Calculated properties

r2SCAN predicts that a single interstitial Sb atom in a-Ta50Si20N30 (relaxed from the largest voids, mean over sites) (remark: a learned potential made the glass) has a Bader charge of Sb (at rest) of -0.60 e, a Bader volume of Sb (at rest) of 23.6 Å³, a magnetic moment of Sb (at rest) of 0 μB and a distance from Sb to its nearest atom (at rest) of 2.65 Å.